First-principles data

HfPt5P (P4/mmm)
functional: r2SCAN
volumetric mass density: 17.83 g/cm^3
energy above the convex hull of competing phases: 2 meV/atom
atomization energy per atom: 6.32 eV per atom
density of states at the Fermi level: 0.35 per eV per atom

BiGeTe₃ (P3̄1m, no. 162), gap: own, wavelength: 589, thickness: 500
functional: r2SCAN+rVV10
calculated absorption onset relative to the band gap: 0.46 eV
calculated EP at the smallest direct gap: 1.15 eV
refractive index at 589 nm: 5.27
optical birefringence at 589 nm: 0.509

CuSbS₃ (R3̄, no. 148)
functional: DD-RSH-CAM with spin-orbit coupling
calculated energy band gap: 1.10 eV

Ti6ON (P-31c), (2-1-12) surface
functional: r2SCAN
electron work function: 4.02 eV

CaZr₃O (Cmcm, no. 63)
functional: phonons alone in r2SCAN, at 300 K
electron mean free path λ at 300 K (r2SCAN, with any SOC correction): 5.7 nm
ρph(300 K): 42.88 uOhm cm

KBaCoF₆ (F4̄3m, no. 216)
functional: r2SCAN+U
static dielectric constant: 7.3

Hf₂Nb₂C₃ (C2/m, no. 12)
functional: r2SCAN
plasma energy ħω_p (r2SCAN): 3.80 eV
electrical resistivity of a square nanowire 8 nm wide at 300 K (r2SCAN): 30.2 uOhm cm
Ziman resistivity ρe-ph at T = 77 K (r²SCAN): 2.09 uOhm cm
Drude mean free time of electrons at 300 K from the r2SCAN functional: 16.3 fs
temperature coefficient of the phonon-limited resistivity at 300 K in r2SCAN: 0.448 % per K
ratio of the resistivity along the least conductive direction to that along the most conductive: 2.08

InNb₃O₉ (Cc, no. 9)
functional: r2SCAN
bulk modulus B0: 126 GPa

Mg₂SnSiP₄ (I4̄, no. 82)
functional: G0W0 with spin-orbit coupling
calculated energy band gap: 2.54 eV

AgCd₂AlTe₄ (I4̄2m, no. 121), (102) surface plane
functional: r2SCAN
specific surface energy: 0.31 J/m^2

MnFe₂B₄ (Immm, no. 71)
functional: r2SCAN+DMFT at 600 K with a fixed double counting
sensitivity of the electrical resistivity to a factor-of-ten decrease in the assumed scattering rate: 16 %
S²σ (paramagnetic, DMFT, T = 600 K): 0.0 μW/(cm K²)
paramagnetic DMFT electronic thermal conductivity at 600 K: 12.2 W m⁻¹ K⁻¹

Cd3ZnTe4 (I-42m), temperature: 300, mass of: Cd, mass: 200.6
functional: Boltzmann equation in r2SCAN+rVV10, with Cd's mass set to 200.6
share of κ_lat due to interband phonon tunnelling at 300 K (r2SCAN, Boltzmann equation, mass substitution on one element): 2.10 %
Γ_4ph/Γ_total of heat-carrying phonons at 300 K (r2SCAN, BTE, mass of one element changed): 27.1 %
mean free path Λ50 at which the normalized cumulative κ_lat reaches 0.5 (r²SCAN BTE, one element's mass modified, T = 300 K): 210.0 nm
BTE-calculated LTC along the a axis at 300 K using r2SCAN with one element assigned a different mass: 3.47 W m⁻¹ K⁻¹
κL along b at 300 K (r2SCAN, phonon BTE, modified mass for one element): 3.47 W m⁻¹ K⁻¹
κL along c at 300 K (r2SCAN BTE, mass of one atomic species changed): 3.11 W m⁻¹ K⁻¹